Simulation summary

formula & space group & case & theory & result \\
\hline
GeSi$_2$ & I4$_1$/amd & +1.6% biaxial strain in the (001) plane & PET-OMat-S (machine-learned potential) & strain energy 4.823 meV atom⁻¹; half-trace of the in-plane stress tensor (compression negative) 2.233 GPa \\
GeSiC & P3m1 & at 6 GPa & HSE06 & calculated electronic band gap 0.0 eV \\